Calculated properties

cadmium lead oxide CdPbO$_2$ (space group #11) | PBE+D3(BJ) | hole mass (harmonic mean over directions) 0.786 m_e
ScGe$_2$SbTe$_5$ (space group #156) | rev-vdW-DF2 | hole mass (harmonic mean over directions) 0.126 m_e